Simulation summary

r2SCAN predicts that diffusion of the interstitial O along the (114)[1-10] symmetric tilt grain boundary in C11b MoSi2 (remark: not checked against measurements) has a diffusion barrier along [1-10] of 1.69 eV, a diffusion barrier along [22-1] of 2.07 eV, a minimum migration barrier over directions, relative to the bulk value of 0.83 eV and a migration barrier in the easiest direction minus the bulk's, plus the segregation energy of -1.94 eV.